First-principles data

Fe1 Li2 O8 W2 [P-1, #2] by r²SCAN+rVV10 => ρ 6.97 g/cm^3, energy relative to competing phases -8 meV/atom, E_coh 5.96 eV per atom
Ag3 Li1 Pd2 [P4/mmm, #123] by r2SCAN meta-GGA => ρ 9.76 g/cm^3, energy relative to competing phases 35 meV/atom, E_coh 3.22 eV per atom, DOS(EF) 0.29 per eV per atom
indium monoarsenide by r²SCAN+rVV10 => ρ 5.60 g/cm^3, energy relative to competing phases -273 meV/atom, E_coh 3.21 eV per atom [experiment: density = 5.667 g/cm³ (zincblende), cohesive energy = 130 kcal/mol]
B3 La1 O10 Sr4 [Cm, #8] by r²SCAN+rVV10 => ρ 4.36 g/cm^3, energy relative to competing phases 16 meV/atom, E_coh 6.48 eV per atom
GaPb2Sb [I-42d] by r²SCAN+rVV10 => ρ 7.22 g/cm^3, energy relative to competing phases 227 meV/atom, E_coh 2.88 eV per atom, DOS(EF) 0.12 per eV per atom
O56 Sb1 Se7 Te16 [Cm, #8] by HSE06+D3 => ρ 4.97 g/cm^3, energy relative to competing phases 64 meV/atom
Bi4 Cd1 Se7 [P-3m1, #164] by r²SCAN+rVV10 => ρ 7.44 g/cm^3, energy relative to competing phases 4 meV/atom, E_coh 3.02 eV per atom
Cs2 Mn1 Te2 [Ibam, #72] by r²SCAN+rVV10 => ρ 4.47 g/cm^3, energy relative to competing phases -33 meV/atom, E_coh 3.12 eV per atom
Cu2 Ge1 S2 Te1 [Cmc21, #36] by r2SCAN meta-GGA => ρ 5.20 g/cm^3, energy relative to competing phases 40 meV/atom, E_coh 3.59 eV per atom
Tl6SeS2 [P31m] by r²SCAN+rVV10 => ρ 8.58 g/cm^3, energy relative to competing phases -3 meV/atom, E_coh 2.98 eV per atom
yttrium orthoscandate [Pnma, #62] by r2SCAN meta-GGA => ρ 4.93 g/cm^3, energy relative to competing phases 15 meV/atom, E_coh 7.17 eV per atom [experiment: density = 4.931 g/cm³ (perovskite, from unit-cell volume)]
Ce1 Cs1 Cu1 Te4 [P4/nmm, #129] by r²SCAN+rVV10 => ρ 6.26 g/cm^3, energy relative to competing phases 3 meV/atom, E_coh 3.76 eV per atom, DOS(EF) 0.33 per eV per atom
FeSb2O4 [P42/mbc] by r²SCAN+U => ρ 5.40 g/cm^3, energy relative to competing phases -15 meV/atom [experiment: density = 5.53 g/cm³ (schafarzikite, single crystal)]
Al1 La7 O48 Y24 [R-3, #148] by HSE06 hybrid DFT => ρ 5.29 g/cm^3, energy relative to competing phases 51 meV/atom
Ca1 Mg4 Zn2 [Cmmm, #65] by r²SCAN+rVV10 => ρ 2.87 g/cm^3, energy relative to competing phases 21 meV/atom, E_coh 1.95 eV per atom, DOS(EF) 0.44 per eV per atom
Al11 Ga1 H1 Mg17 [P1, #1], no spin by r2SCAN meta-GGA => ρ 2.26 g/cm^3, E_coh 2.48 eV per atom, DOS(EF) 0.297 per eV per atom
Ta2Ni3Se8 [Pbam] by r²SCAN+rVV10 => ρ 7.21 g/cm^3, energy relative to competing phases -31 meV/atom, E_coh 4.76 eV per atom
Ba1 O4 Pb3 [P-62c, #190] by r2SCAN meta-GGA => ρ 8.13 g/cm^3, energy relative to competing phases -9 meV/atom, E_coh 4.41 eV per atom
Ba2 Pd3 [Cmce, #64] by r2SCAN meta-GGA => ρ 7.75 g/cm^3, energy relative to competing phases -2 meV/atom, E_coh 3.90 eV per atom, DOS(EF) 0.22 per eV per atom
Hg5Br2 [C2/m] by r²SCAN+rVV10 => ρ 9.85 g/cm^3, energy relative to competing phases 57 meV/atom, E_coh 1.18 eV per atom, DOS(EF) 0.06 per eV per atom
Ge1 Sc4 Se3 [P2/c, #13] by r2SCAN meta-GGA => ρ 4.92 g/cm^3, energy relative to competing phases -1 meV/atom, E_coh 5.11 eV per atom, DOS(EF) 0.41 per eV per atom
Ba6Ga2O8(O2) [I4/m] by r2SCAN meta-GGA => ρ 5.79 g/cm^3, energy relative to competing phases 28 meV/atom, E_coh 5.10 eV per atom
Mo1 N2 Y1 [P63/mmc, #194], no spin by r2SCAN meta-GGA => ρ 7.48 g/cm^3, E_coh 5.81 eV per atom, DOS(EF) 0.896 per eV per atom
In2SnSe4 [Pnma] by r²SCAN+rVV10 => ρ 6.26 g/cm^3, energy relative to competing phases 17 meV/atom, E_coh 3.40 eV per atom
Ba2 O5 Ta1 [Pnma, #62] by r2SCAN meta-GGA => ρ 6.94 g/cm^3, energy relative to competing phases 86 meV/atom, E_coh 6.25 eV per atom
perovskite dysprosium cobaltate by r2SCAN meta-GGA => ρ 8.79 g/cm^3, energy relative to competing phases -25 meV/atom
K4BaI6 [Cmcm] by r²SCAN+rVV10 => ρ 3.65 g/cm^3, energy relative to competing phases 24 meV/atom, E_coh 3.11 eV per atom
BaCuSe2 [P4/nmm] by HSEsol => ρ 6.05 g/cm^3, energy relative to competing phases 34 meV/atom
Ge1 Sr1 Zn1 [P63/mmc, #194] by r2SCAN meta-GGA => ρ 5.11 g/cm^3, energy relative to competing phases -82 meV/atom, E_coh 3.01 eV per atom, DOS(EF) 0.14 per eV per atom
Br5 C2 Pr4 [C2/m, #12] by r²SCAN+rVV10 => ρ 5.47 g/cm^3, energy relative to competing phases -7 meV/atom, DOS(EF) 0.16 per eV per atom
Li5Ni3Mn2O10 [P-1] by r²SCAN+U => ρ 4.66 g/cm^3, energy relative to competing phases 17 meV/atom
indium(II) oxide [I4/mmm, #139] by r2SCAN meta-GGA => ρ 5.96 g/cm^3, energy relative to competing phases -4 meV/atom, E_coh 4.15 eV per atom